Simulation summary

Compound; Symmetry; Theory; Result
KNaMoBr6; No. 163; r2SCAN+U+rVV10; mean Mo spin magnetic moment including the spin polarization it induces 2 μB
CoFeBrCl4; C2/m; r2SCAN+U+rVV10; "mean Co spin magnetic moment including the spin polarization it induces 3 μB; mean Fe spin magnetic moment including the spin polarization it induces 5 μB"
SrRh(PO4)2; C2/m; DFT-r2SCAN; mean Rh spin magnetic moment including the spin polarization it induces 1 μB
MnInAlS4; No. 82; DFT-r2SCAN; mean Mn spin magnetic moment including the spin polarization it induces 5 μB
Mg(VO)2(PO4)2; No. 14; r2SCAN+U; mean V spin magnetic moment including the spin polarization it induces 1 μB
SrMgCo2F8; P2/m; r2SCAN+U; mean Co spin magnetic moment including the spin polarization it induces 3 μB
C3H7MnNO7; P212121; r2SCAN+U+rVV10; mean Mn spin magnetic moment including the spin polarization it induces 5 μB
Cs2Mn3ScF12; No. 166; DFT-r2SCAN; mean Mn spin magnetic moment including the spin polarization it induces 4.65 μB
bilayer manganite Ca2LaMn2O7; -; DFT-r2SCAN; mean Mn spin magnetic moment including the spin polarization it induces 3.49 μB
Ba3CrHf2O9; No. 12; r2SCAN+U; mean Cr spin magnetic moment including the spin polarization it induces 2 μB
VRh4Zn2Sn; No. 123; DFT-r2SCAN; mean V spin magnetic moment including the spin polarization it induces 1.42 μB
KMoH2Cl8; No. 2; r2SCAN+U+rVV10; mean Mo spin magnetic moment including the spin polarization it induces 1 μB
Ta3FeAl2C; No. 227; DFT-r2SCAN; mean Fe spin magnetic moment including the spin polarization it induces 1.24 μB
Ca4MnO5; I4/m; r2SCAN+U; mean Mn spin magnetic moment including the spin polarization it induces 5 μB
SrCo2F6; No. 162; r2SCAN+U; mean Co spin magnetic moment including the spin polarization it induces 3 μB
FeSnSbO6; No. 163; r2SCAN+U; mean Fe spin magnetic moment including the spin polarization it induces 5 μB